crystal & space group & theory & states at the Fermi level per eV per atom of its element (Sr 4d) & states at the Fermi level per eV per atom of its element (Ag 4d) & states at the Fermi level per eV per atom of its element (Au 5d) \\
\hline
orthorhombic SrAg4Au2 & Cmmm & r2SCAN meta-GGA & 0.44 & 0.038 & 0.054 \\